First-principles data

* Rh6GeAs3 [P-6m2], interstitial He: r²SCAN (remark: in a cell of 20 atoms) binding energy of an extra helium atom to the host lattice -0.39 eV, ΔV on adding one He atom 1.4 Å³